formula	symmetry	case	functional	remark	result
BiBaO3	P-1	Te_Bi center (site 2 of 2), 1 out of 6	DFT-r2SCAN	-	substitutional energy -1.01 eV
(10-10)-oriented In6MgCa2 surface	P-3m1	11.1-Å-thick slab	HSE12s	doubtful: it includes the strain energy of another functional's geometry	E_surf 0.52 J/m^2
Sn2AlLa9	P4/mmm	Al_Sn[0] center, calculated in a cell of 24 atoms	DFT-HSE06	-	electronic density of states near the Fermi level (within about 0.4 eV) 0.971 states/eV per atom
Zn3Au2Sc2	C2/m	-	r2SCAN-L	-	electronic density of states near the Fermi level (within about 0.4 eV) 0.545 states/eV per atom
(100)-oriented Al2PdZr2 surface	P4/mbm	19.4-Å-thick slab	HSE12	-	electronic density of states near the Fermi level (within about 0.2 eV) 0.205 states/eV per atom
NiMnSTe	R3m	-	TM	-	net magnetization 0.89 μB per atom
SnCu3	P63/mmc	Ga_Cu center, 1 out of 18	DFT (LDA)	-	electronic density of states near the Fermi level (within about 0.4 eV) 0.250 states/eV per atom
CrGaF4	C2/c	Si substituting for Ga, 1 in 6	r2SCAN+rVV10	-	net magnetic moment of the simulation cell (spin only) 19 μB; largest on-site spin moment 3.227 μB
(10-11)-oriented Mn2Te3 surface	P63/mcm	6.1-Å-thick slab	DFT (LDA)	-	work function 4.74 eV
AlLa3O6	Cmc21	H_O center (site 3 of 4), 1 out of 24	DFT-HSE06	-	unit-cell parameter a 9.373 Å; lattice parameter b 11.75 Å; lattice parameter c 5.633 Å; mean nearest-neighbor distance dNN of the dopant site 1.796 Å; change in average atomic volume 0.269 %
ZrPd9Sb2	P4/mmm	-	SOGGA11	-	electronic density of states near the Fermi level (within about 0.4 eV) 0.481 states/eV per atom
(010)-oriented Al4Mg2Sr3 surface	C2/m	9.6-Å-thick slab	DFT-HSE06	-	calculated E_gap 0.00 eV